amorphous SiO2 terminated with free OH groups at 1.4 per nm², etch step (*O)3Si(OH) + HF(g) + NH3(g) → (*O)3SiF + H2O(g) + NH3(g) (HF replacing OH, with NH3 as the proton's relay), at the Si that starts bonded to O at 1.62, O at 1.64, O at 1.64 and O at 1.66 Å, whose 1.62 Å bond breaks, 1.45 nm² cell / r2SCAN+rVV10 (remark: one patch of a glass that a learned potential made; one site of one small amorphous model; other bonds change too; the saddle covers only part of the step; the surface is metastable, as it has a lower form) / ΔE_ZPE, adsorbed reactant to TS: -0.09 eV / zero-point energy difference, transition state minus isolated reactants: 0.17 eV
hydroxylated monoclinic HfO2(-111) with terminal and bridging OH densities of 2.3 and 2.3 nm⁻² respectively, band of the wag of CH2 bonded to C and Ga (mixed with the rock of CH3 bonded to C; 2 modes per cell) at the reacting site after the step O-H* + GaEt3 → O-GaEt2* + C2H6, 1.3 nm² cell / rev-vdW-DF2 (remark: such values missed their lab check in r2SCAN+rVV10; the product may have lower forms) / intensity-weighted centroid of the harmonic frequencies: 1185 cm-1
Si (Fd-3m), C substituting for Si at the vacancy-type Frank partial dislocation, Burgers vector 1/3⟨111⟩, line along ⟨110⟩, fault plane (111), core structure: 5/7 ring, with every atom fourfold, one defect per 15.4 Å of line / r²SCAN / d_min(C–X) in bulk, X = any neighboring atom, charge state 0: 2.01 angstrom / Lowdin charge of C, bulk defect in charge state 0: -0.77 e / relaxation volume in the bulk, charge state 0: -25.1 Å^3